BaCd4La [F-43m] | DFT-PBEsol | volumetric mass density 7.602 g/cc | avg. NN distance rNN 3.200 Å | lattice constant a 8.592 Å | mean Cd-site bond distance (CN = 6) 3.038 Å
brookite (TiO2), (100) in-plane biaxial strain of +3% | DFT-PBE | elastic strain energy 15.54 meV/atom | mean in-plane stress (negative in compression) 7.146 GPa
CoRuSi4 [R-3m] | MACE-MPA-0 (machine-learned potential) (remark: doubtful: it relaxed to a cell whose proportions differ from the given one's by over 8%) | E_form -0.36 eV per atom
Ga2NP [P-4m2] | MACE-MPA-0 (machine-learned potential) | atomic volume 16.1 A^3/atom